{"compound": "monoclinic Sn₂GeSi₃N₈", "space_group": "Pm", "system": "+0.75% shear strain between [010] and [100]", "method": "HSE06@PBE", "calculated smallest direct gap [eV]": 3.225}
{"compound": "tetragonal Sn₅CuNi₄", "space_group": "P4/m", "method": "vdW-DF", "formation enthalpy [eV per atom]": 0.25}
{"compound": "trigonal GeSi₃C₄", "space_group": "P3m1", "system": "+1.5% biaxial strain in the (0001) plane, other dimensions held", "method": "DFT (PBEsol)", "static dielectric constant ε0": 10.9}
{"compound": "rhombohedral GeSi₅N₈", "space_group": "R-3m", "system": "+0.8% biaxial strain in the (0001) plane", "method": "GFN1-xTB (tight binding)", "strain-induced change in total energy [meV/atom]": 1.975, "mean biaxial stress (tension positive) [GPa]": 4.208}
{"compound": "orthorhombic Ti₂ZrN₃", "space_group": "Immm", "system": "-3% biaxial strain in the (001) plane, other dimensions held", "method": "r2SCAN meta-GGA", "N(E) within ~0.2 eV of EF [states/eV per atom]": 0.386, "strain-induced change in total energy [meV/atom]": 43.30, "mean biaxial stress (tension positive) [GPa]": -23.24}
{"compound": "monoclinic Zr₃CN₂", "space_group": "C2/m", "system": "on the lattice of Ti3CN2", "method": "r2SCAN meta-GGA", "N(E) within ~0.4 eV of EF [states/eV per atom]": 0.213}
{"compound": "monoclinic PtN₆H₁₂O₄", "space_group": "C2/m", "method": "r²SCAN+rVV10", "remark": "doubtful: the cells may be in different spin or electronic states, so their differences needn't come from the stated change", "V/N [A^3/atom]": 7.0}
{"compound": "hexagonal Zr₂SrBaS₆", "space_group": "P-6m2", "method": "MACE-MPA-0 (machine-learned potential)", "lowest zone-center optical phonon frequency (negative if imaginary) [1/cm]": -101.5}
{"compound": "Mn2IrCoGe2", "space_group": "P-6m2", "method": "DFT-LDA", "net magnetization [μB per atom]": 0.95}
{"compound": "rhombohedral ZnCdTe₂", "space_group": "R3m", "method": "DFT-LDA", "remark": "without LO-TO splitting", "ω_max(Γ) [1/cm]": 182}
{"compound": "monoclinic Sn₄SSe₇", "space_group": "Pm", "method": "rev-vdW-DF2", "V/N [A^3/atom]": 26.5}
{"compound": "rhombohedral AlGa₃In₃P₇", "space_group": "R3m", "method": "DFT (PBE)", "V/N [A^3/atom]": 23.2}
{"compound": "hexagonal lithium bromide (LiBr)", "space_group": "P6₃/mmc", "system": "-1% biaxial strain in the (10-10) plane", "experiment": "unstrained LiBr (Fm-3m): static permittivity = 13.23 (290 K)", "method": "DFT (PBE)", "static dielectric constant ε0": 13.1}
{"compound": "fcc cobalt", "experiment": "Debye temperature = 410 K (cubic)", "method": "DFT (PBE)", "θD from the mean sound velocity [K]": 510.7}
{"compound": "orthorhombic Sn₂Cu₂AuAg₃", "space_group": "Amm2", "method": "PET-OMat-S (machine-learned potential)", "bulk modulus [GPa]": 83}
{"compound": "In2GaAl2Sb5", "space_group": "Cm", "method": "DFT (PBEsol)", "V/N [A^3/atom]": 30.9}